{"compound": "a-InGaZnO (In:Ga:Zn = 3:2:1)", "system": "In atom (bonded to 5 O; 3.62 Å from the defect) at an O vacancy (charge 0; the missing O was bonded to 1 In, 1 Ga and 1 Zn; nearest metals Zn at 1.5 Å, Ga at 1.7 Å, In at 2.5 Å, In at 3.1 Å and Ga at 3.4 Å)", "method": "r2SCAN", "remark": "not checked against measurements; a learned potential made the glass; with the core hole its sign may differ", "In 1s BE shift (initial state only) vs. mean In BE of the defect-free film [eV]": 0.18, "In 1s binding energy shift without final-state effects, relative to the same atom in the absence of the defect [eV]": 0.02}
{"compound": "sinoite (N2OSi2)", "system": "substitutional vanadium on the silicon site, charge -2, spin 3/2, about C1 symmetry, nucleus: Si with 1 O at 1.64 Å and 3 N at 1.65 to 1.75 Å, 3.06 Å from the atom with the most spin", "method": "r²SCAN on HSE06 geometries", "spin-up minus spin-down electron count in the atom's Voronoi cell [electrons]": 0.009}
{"compound": "a-InGaZnO4 model prepared by cooling at 3 K/ps", "system": "O atom (bonded to 2 In and 2 Zn; 3.62 Å from the defect) at an O vacancy with one H 4.4 Å away (charge +1; as H on metal; the missing O was bonded to 2 Ga and 1 Zn; the metals nearest to the vacant site are Ga at 1.8 Å, Ga at 2.0 Å, Zn at 2.7 Å, Zn at 2.9 Å and Zn at 3.2 Å)", "method": "r2SCAN", "remark": "such values missed their lab check; a learned potential made the glass", "¹⁷O quadrupolar coupling constant C_Q [MHz]": -1.43, "quadrupolar asymmetry parameter ηQ": 0.65}
{"compound": "a-InGaZnO (In:Ga:Zn = 1:3:6)", "system": "O atom (bonded to 1 Ga and 2 Zn at 1.81 to 1.97 Å) (the lower in coupling of 2 such), pristine, quenched model 8", "method": "HSE06 on r²SCAN geometries", "remark": "such values missed their lab check; a learned potential made the glass; the sign means little, as η is near 1", "¹⁷O quadrupolar coupling constant C_Q [MHz]": -4.58}
{"compound": "In substituting for Hf near the a-HfO2/a-In3GaZn2O8 interface", "system": "layer: amorphous HfO2, distance from interface 1: 5.7 Å, bonded atoms: 6 O", "method": "HSE06", "remark": "one site in one model", "net magnetic moment (spin only) in charge state -1 [μB]": 0.00, "shortest bond length of the In atom, to O, charge state -1 [Å]": 2.019, "IAO-based partial atomic charge on In at total charge -1 [e]": 1.17}
{"compound": "Cu diffusion along the Σ3 (112)[1-10] symmetric tilt grain boundary in fcc Rh", "method": "PBEsol", "remark": "the same calculation in r2SCAN missed its lab check", "Cu–V pair migration energy along [1-10] (Rh sites) [eV]": 0.99, "Cu–V pair migration energy along [11-1] (Rh sites) [eV]": 0.98, "diffusion barrier of the Cu interstitial or interstitialcy along [1-10] [eV]": 0.95, "diffusion barrier of the Cu interstitial or interstitialcy along [11-1] [eV]": 1.64}
{"compound": "O vacancy with 2 N in place of 2 O beside it near the interface of amorphous SiO2 on β-Ga2O3(-201)", "system": "1.0 Å inside β-phase Ga2O3 from interface #1", "method": "HISS", "remark": "one site in one model; involves a charge at which two N have bonded as N2 or its anion; the defect moves or rebonds away from this site; includes a wider rearrangement of the stack; the same calculation in HSE06 missed its lab check", "E(+4/+1) − EV(β-Ga2O3) [eV]": 2.60}
{"compound": "C6H6 adsorbed on Ru/Si-terminated CsCl-type RuSi(110) precovered with 14.4 Si per nm²", "system": "0.97 nm² cell", "method": "r²SCAN+rVV10//rev-vdW-DF2", "remark": "the same calculation in rev-vdW-DF2 missed its lab check on clean surfaces; it binds differently on the clean surface", "E_ads − E_ads(clean surface), positive if weaker [eV]": 0.29}
{"compound": "a-InGaZnO (In:Ga:Zn = 1:3:2)", "system": "In atom (bonded to 6 O at 2.10 to 2.52 Å), pristine, quenched model 8", "method": "r2SCAN", "remark": "such values missed their lab check, which had only other elements; a learned potential made the glass", "¹¹⁵In C_Q [MHz]": -300, "quadrupolar asymmetry parameter ηQ": 0.57}
{"compound": "amorphous SiO2/amorphous InGaZnO4 heterostructure", "system": "O vacancy with added Cl (charge +1; 1.5 Å into the amorphous InGaZnO4 from the interface; nearest its centre are Cl at 0.0 Å, In at 2.6 Å and In at 2.6 Å) in a stack", "method": "PBEsol on HSE06 geometries", "remark": "atoms' shifts narrowly missed their lab check; one small model of the interface", "defect-induced ΔEB(O 1s) (initial state, one atom 3.0 Å from the defect center, higher of 2 distinct values there) [eV]": 0.34, "initial-state O 1s BE shift due to the defect for the atom with the 3rd highest of 3 distinct values 3.2 Å from its center [eV]": 0.09, "defect-induced O 1s core-level binding energy shift (initial-state approximation, single atom at 3.2 Å from the defect centre, 2nd highest in value of 3 groups there) [eV]": 0.15, "defect-induced chemical shift of the oxygen 1s binding energy (initial state, one atom, highest value among 3 environments at 3.2 Å from the defect centre) [eV]": 0.56, "initial-state contribution to the defect-induced O 1s binding-energy shift of an atom 3.3 Å from the defect's center [eV]": 0.43, "defect-induced initial-state O 1s binding-energy shift for one atom 3.4 Å from the defect center (lower-valued of 2 site types at that distance) [eV]": 0.17}
{"compound": "adsorbate-free GaAs(110)", "system": "etch step *Ga + *AsH2 + HF(g) → *Ga-F + AsH3(g) (HF turning AsH2 into AsH3; once the site has reacted with 2 HF), in-plane cell area of 1.35 nm²", "method": "r²SCAN+rVV10", "remark": "not checked against measurements; a better way to the gas may need less", "max(E_later − E_earlier) over all pairs of states on the reaction pathway, desorption included [eV]": 1.11}
{"compound": "a bilayer of BiTeI (Te-Bi-I from the bottom) in AbC AbC stacking", "system": "sites lettered from the bottom, anions in capitals", "method": "rev-vdW-DF2", "remark": "not checked against measurements", "E_VBM − E_vac (top side) [eV]": -6.069, "E_CBM − E_vac (top side) [eV]": -4.891}